First-principles data

We ran r2SCAN ΔSCF on r2SCAN+rVV10 geometries on a surface Mg atom (bonded to 5 O; 2.2 Å below the adsorbate-free surface's top heavy atom) beside the adsorbed product of the step Si2Cl6 → SiCl3* + SiCl3* (SiCl3 = trichlorosilyl) on clean MgO(100) (coverage 0.71 per nm²) (remark: its lab check passed, but had no case like this; its calibration, in a metal, may not carry over; the product may have lower forms) and found that its Mg 2p3/2 BE (vs. E$_{vac}$ of the adsorbate-free surface, one-point calibration to experiment) is 53.64 eV.